formula  system  theory  remark  result
gaseous FeH(CO)3  name: tricarbonylhydridoiron  G0W0@ωB97X-D3(BJ)//ωB97X-D3(BJ)  not checked against measurements  binding energy of occupied level 13, counted from the highest, with levels of like energy grouped 16.7 eV; binding energy of occupied level 14, counted from the highest, with levels of like energy grouped 19.1 eV; binding energy of occupied level 15, counted from the highest, with levels of like energy grouped 19.5 eV; binding energy of occupied level 16, counted from the highest, with levels of like energy grouped 35.1 eV
gaseous InCl(NEt2)  name: chloro(diethylamido)indium  G0W0@ωB97X-D3(BJ)//ωB97X-D3(BJ)  not checked against measurements  binding energy of occupied level 13, counted from the highest, with levels of like energy grouped 14.3 eV; binding energy of occupied level 14, counted from the highest, with levels of like energy grouped 15.0 eV; binding energy of occupied level 15, counted from the highest, with levels of like energy grouped 15.7 eV; binding energy of occupied level 16, counted from the highest, with levels of like energy grouped 16.4 eV; binding energy of occupied level 17, counted from the highest, with levels of like energy grouped 16.5 eV; binding energy of occupied level 18, counted from the highest, with levels of like energy grouped 17.0 eV
gaseous BCl2(hfac)  name: dichloro(hexafluoroacetylacetonato)borane  G0W0@ωB97X-D3(BJ)//ωB97X-D3(BJ)  -  binding energy of occupied level 13, counted from the highest, with levels of like energy grouped 16.9 eV; binding energy of occupied level 14, counted from the highest, with levels of like energy grouped 17.7 eV; binding energy of occupied level 15, counted from the highest, with levels of like energy grouped 17.8 eV; binding energy of occupied level 16, counted from the highest, with levels of like energy grouped 18.5 eV; binding energy of occupied level 17, counted from the highest, with levels of like energy grouped 19.3 eV
gaseous n-C5H12  name: pentane  G0W0@ωB97X-D3(BJ)//ωB97X-D3(BJ)  not checked against measurements  binding energy of occupied level 13, counted from the highest, with levels of like energy grouped 22.1 eV; binding energy of occupied level 14, counted from the highest, with levels of like energy grouped 24.1 eV; binding energy of occupied level 15, counted from the highest, with levels of like energy grouped 25.5 eV
gaseous SiMe2Et  name: ethyldimethylsilicon  G0W0@ωB97X-D3(BJ)//ωB97X-D3(BJ)  not checked against measurements  binding energy of occupied level 13, counted from the highest, with levels of like energy grouped 22.1 eV; binding energy of occupied level 14, counted from the highest, with levels of like energy grouped 22.6 eV; binding energy of occupied level 15, counted from the highest, with levels of like energy grouped 24.1 eV
gaseous SnClI2  name: chlorodiiodotin  G0W0@ωB97X-D3(BJ)//ωB97X-D3(BJ)  not checked against measurements  binding energy of occupied level 13, counted from the highest, with levels of like energy grouped 15.7 eV; binding energy of occupied level 14, counted from the highest, with levels of like energy grouped 16.2 eV; binding energy of occupied level 15, counted from the highest, with levels of like energy grouped 21.4 eV; binding energy of occupied level 16, counted from the highest, with levels of like energy grouped 21.8 eV; binding energy of occupied level 17, counted from the highest, with levels of like energy grouped 24.8 eV
gaseous hfac  name: the neutral radical of the hexafluoroacetylacetonato ligand  G0W0@ωB97X-D3(BJ)//ωB97X-D3(BJ)  not checked against measurements  binding energy of occupied level 13, counted from the highest, with levels of like energy grouped 17.1 eV; binding energy of occupied level 14, counted from the highest, with levels of like energy grouped 17.5 eV; binding energy of occupied level 15, counted from the highest, with levels of like energy grouped 17.5 eV; binding energy of occupied level 16, counted from the highest, with levels of like energy grouped 18.3 eV; binding energy of occupied level 17, counted from the highest, with levels of like energy grouped 19.9 eV; binding energy of occupied level 18, counted from the highest, with levels of like energy grouped 21.0 eV
gaseous Si(OH)(OMe)2  name: hydroxodimethoxosilicon  G0W0@ωB97X-D3(BJ)//ωB97X-D3(BJ)  not checked against measurements  binding energy of occupied level 13, counted from the highest, with levels of like energy grouped 16.5 eV; binding energy of occupied level 14, counted from the highest, with levels of like energy grouped 17.2 eV; binding energy of occupied level 15, counted from the highest, with levels of like energy grouped 18.8 eV; binding energy of occupied level 16, counted from the highest, with levels of like energy grouped 22.7 eV; binding energy of occupied level 17, counted from the highest, with levels of like energy grouped 31.1 eV; binding energy of occupied level 18, counted from the highest, with levels of like energy grouped 31.8 eV
gaseous InHEt  name: ethylhydridoindium  G0W0@ωB97X-D3(BJ)//ωB97X-D3(BJ)  not checked against measurements  binding energy of occupied level 13, counted from the highest, with levels of like energy grouped 24.3 eV
gaseous ZrCpF3  name: (cyclopentadienyl)trifluorozirconium  G0W0@ωB97X-D3(BJ)//ωB97X-D3(BJ)  not checked against measurements  binding energy of occupied level 13, counted from the highest, with levels of like energy grouped 34.5 eV; binding energy of occupied level 14, counted from the highest, with levels of like energy grouped 39.1 eV
gaseous SeH(hmds)  name: (bis(trimethylsilyl)amido)hydridoselenium  G0W0@ωB97X-D3(BJ)//ωB97X-D3(BJ)  not checked against measurements  binding energy of occupied level 13, counted from the highest, with levels of like energy grouped 20.9 eV; binding energy of occupied level 14, counted from the highest, with levels of like energy grouped 21.9 eV; binding energy of occupied level 15, counted from the highest, with levels of like energy grouped 22.8 eV; binding energy of occupied level 16, counted from the highest, with levels of like energy grouped 26.1 eV
gaseous SiH2(nBu)  name: butyldihydridosilicon  G0W0@ωB97X-D3(BJ)//ωB97X-D3(BJ)  not checked against measurements  binding energy of occupied level 13, counted from the highest, with levels of like energy grouped 19.5 eV; binding energy of occupied level 14, counted from the highest, with levels of like energy grouped 20.9 eV; binding energy of occupied level 15, counted from the highest, with levels of like energy grouped 23.4 eV; binding energy of occupied level 16, counted from the highest, with levels of like energy grouped 25.4 eV
gaseous Ru(CO)4(thf)  name: tetracarbonyl(tetrahydrofuran)ruthenium  G0W0@ωB97X-D3(BJ)//ωB97X-D3(BJ)  not checked against measurements  binding energy of occupied level 13, counted from the highest, with levels of like energy grouped 16.0 eV; binding energy of occupied level 14, counted from the highest, with levels of like energy grouped 17.9 eV; binding energy of occupied level 15, counted from the highest, with levels of like energy grouped 18.3 eV; binding energy of occupied level 16, counted from the highest, with levels of like energy grouped 18.7 eV; binding energy of occupied level 17, counted from the highest, with levels of like energy grouped 20.7 eV; binding energy of occupied level 18, counted from the highest, with levels of like energy grouped 20.7 eV
gaseous Hf(CH2Ph)Cl3  name: (benzyl)trichlorohafnium  G0W0@ωB97X-D3(BJ)//ωB97X-D3(BJ)  not checked against measurements  binding energy of occupied level 13, counted from the highest, with levels of like energy grouped 14.6 eV; binding energy of occupied level 14, counted from the highest, with levels of like energy grouped 15.1 eV; binding energy of occupied level 15, counted from the highest, with levels of like energy grouped 16.2 eV; binding energy of occupied level 16, counted from the highest, with levels of like energy grouped 17.6 eV; binding energy of occupied level 17, counted from the highest, with levels of like energy grouped 19.5 eV; binding energy of occupied level 18, counted from the highest, with levels of like energy grouped 20.4 eV
gaseous MoO(OEt)  name: ethoxooxomolybdenum  G0W0@ωB97X-D3(BJ)//ωB97X-D3(BJ)  not checked against measurements  binding energy of occupied level 13, counted from the highest, with levels of like energy grouped 15.1 eV; binding energy of occupied level 14, counted from the highest, with levels of like energy grouped 16.4 eV; binding energy of occupied level 15, counted from the highest, with levels of like energy grouped 16.5 eV; binding energy of occupied level 16, counted from the highest, with levels of like energy grouped 20.8 eV; binding energy of occupied level 17, counted from the highest, with levels of like energy grouped 24.3 eV; binding energy of occupied level 18, counted from the highest, with levels of like energy grouped 27.3 eV